Within PBEsol, PdPS(0 0 1) surface (No. 198) (film thickness 8.7 Å) is found to have an average nearest-neighbor distance of 2.200 Å, a geometric slab thickness excluding atomic radii of 7.012 Å and a smallest interatomic separation of 2.095 Å.
Mg7Sn(1 0 0) surface (No. 139) (film thickness 4.5 Å) was studied in r2SCAN, where its average nearest-neighbor distance equals 3.040 Å, its geometric slab thickness excluding atomic radii equals 2.927 Å and its smallest interatomic separation equals 3.002 Å.
Within PBEsol, BaPb2F5I(1 0 0) surface (No. 129) (film thickness 12.0 Å) is found to have an average nearest-neighbor distance of 2.451 Å, a geometric slab thickness excluding atomic radii of 11.77 Å and a smallest interatomic separation of 2.162 Å.
Within r2SCAN, AgInBi(1 1 0) surface (No. 216) (film thickness 4.8 Å) is found to have an average nearest-neighbor distance of 2.877 Å, a geometric slab thickness excluding atomic radii of 2.595 Å and a smallest interatomic separation of 2.853 Å.
Within r2SCAN, TiCoAl(0 0 1) surface (No. 63) (film thickness 10.0 Å) is found to have an average nearest-neighbor distance of 2.388 Å, a geometric slab thickness excluding atomic radii of 8.213 Å and a smallest interatomic separation of 2.297 Å.
Within PBEsol, FeNiSe4(0 1 0) surface (No. 14) (film thickness 11.6 Å) is found to have an average nearest-neighbor distance of 2.328 Å, a geometric slab thickness excluding atomic radii of 10.19 Å and a smallest interatomic separation of 2.241 Å.
Within r2SCAN, the (100) surface of YAu3Ga2 (C2/m) (15.2 Å film) is found to have an average nearest-neighbor distance of 2.654 Å, a geometric slab thickness excluding atomic radii of 14.40 Å and a smallest interatomic separation of 2.523 Å.
Within r2SCAN, the (11-20) surface of Ti (R-3m) (5.8 Å film) is found to have an average nearest-neighbor distance of 2.721 Å, a geometric slab thickness excluding atomic radii of 4.147 Å and a smallest interatomic separation of 2.694 Å.
Within HSE06, Cs4ZnAs2(11-20) surface (No. 166) (film thickness 6.2 Å) is found to have an average nearest-neighbor distance of 2.972 Å, a geometric slab thickness excluding atomic radii of 4.211 Å and a smallest interatomic separation of 2.310 Å.
Within r²SCAN+D3(BJ), a two-dimensional structure of AgP2BiSe6 (No. 148) (1L) is found to have an average nearest-neighbor distance of 2.325 Å, a distance between the outermost atomic planes of 3.583 Å and a lattice constant a of 6.662 Å.
Within r2SCAN, SrRuGe3(1 0 0) surface (No. 107) (film thickness 8.9 Å) is found to have an average nearest-neighbor distance of 2.585 Å, a geometric slab thickness excluding atomic radii of 6.751 Å and a smallest interatomic separation of 2.399 Å.
Within r2SCAN, Ru2Ni3Al5(1 0 0) surface (No. 65) (film thickness 8.1 Å) is found to have an average nearest-neighbor distance of 2.477 Å, a geometric slab thickness excluding atomic radii of 6.236 Å and a smallest interatomic separation of 2.384 Å.
Within r2SCAN, the (010) surface of BaCu2Al (Pmmn) (13.9 Å film) is found to have an average nearest-neighbor distance of 2.622 Å, a geometric slab thickness excluding atomic radii of 12.57 Å and a smallest interatomic separation of 2.418 Å.
Within HSE06, the (010) surface of ZrTiGe2O8 (Cmm2) (9.8 Å film) is found to have an average nearest-neighbor distance of 1.858 Å, a geometric slab thickness excluding atomic radii of 8.877 Å and a smallest interatomic separation of 1.777 Å.
Within HSE06+D3, a two-dimensional structure of Hf2ZrTiSe8 (No. 10) (1L) is found to have an average nearest-neighbor distance of 2.619 Å, a distance between the outermost atomic planes of 3.182 Å, a lattice constant a of 3.707 Å and a cell length b of 12.82 Å.
Ca2Ni(0 0 1) surface (No. 63) (film thickness 11.9 Å) was studied in r2SCAN, where its average nearest-neighbor distance equals 2.679 Å, its geometric slab thickness excluding atomic radii equals 10.58 Å and its smallest interatomic separation equals 2.225 Å.